WC-type NbN; revPBE (remark: doubtful: it includes the strain energy of another functional's geometry); E_f: -1.0 eV/atom [expt.: NbN (phase not stated): formation enthalpy -56.2 kcal/mol (298 K)]
Zr2MnAs2 (space group P63/mmc); PBE; E_f: -0.8 eV/atom
W3TaS8 (space group P-6m2); PBE (remark: doubtful: it includes the strain energy of another functional's geometry); E_f: -0.9 eV/atom
ordered ZnS0.5Se0.5 (space group R3m); PBE+D3 (remark: doubtful: it includes the strain energy of another functional's geometry); E_f: -0.8 eV/atom
Rb3GaO3 (space group C2/m); PBE (remark: doubtful: it includes the strain energy of another functional's geometry); E_f: -1.5 eV/atom
Fe4CdB4Pb (space group Cmmm); PET-OMat-S (machine-learned potential); E_f: 0.0 eV/atom
Sn2S2SeTe (space group P3m1); LDA; E_f: -0.3 eV/atom
Fe6PtAu (space group P4/mmm); PET-OMat-S (machine-learned potential); E_f: 0.0 eV/atom
InScGaAlO6 (space group R3); AM05 (remark: doubtful: it includes the strain energy of another functional's geometry); E_f: -2.5 eV/atom
LaYSc2O6 (space group R32); PBE; E_f: -3.5 eV/atom
Zr5NbN6 (space group P-3m1); r2SCAN; E_f: -1.9 eV/atom
GaAlNSb (space group R3m); PBE; E_f: -0.1 eV/atom
AgCuAl2 (space group P-3m1); PET-MAD-S 1.6 (machine-learned potential); E_f: 0.1 eV/atom
Fe5Co4Pt (space group P4/mmm); MS2 (remark: doubtful: it includes the strain energy of another functional's geometry); E_f: -0.2 eV/atom
BiSbSe2Te (space group R3m); SevenNet-0+D3(BJ) (machine-learned potential); E_f: -0.3 eV/atom
Cu7Al (space group P2/m); PET-OMAD-S (machine-learned potential); E_f: -0.1 eV/atom